According to HSE06, W_{Hf}–V_{O} in baddeleyite-type HfO2 (charge +1, spin 1/2, on the O site with 4 Hf at a mean 2.20 Å, about C1 symmetry, nucleus: Hf with 7 O at 2.04 to 2.23 Å, 3.38 Å from the atom with the most spin) has a spin density integrated over the atom's Voronoi cell of 0.007 electrons, an atomic s spin population ρs (PAW sphere) of 0.001 electrons and an integrated d spin density inside the atomic PAW sphere of 0.006 electrons.